First-principles data

formula & case & method & remark & distortion energy of the adsorbate, E$_{dist}$,ads [eV] \\
\hline
RuCp2 adsorbed on bare TiN(111), ending in Ti & coverage 1.08 per nm², intact & r2SCAN+rVV10 & partly dissociated, with a bond stretched by over 18%; may include a change of the slab's magnetic state; the slab's magnetism is unchecked; the slab's magnetism is probably much exaggerated; at best metastable, as a reacted form is lower in r2SCAN+rVV10 & 9.28 \\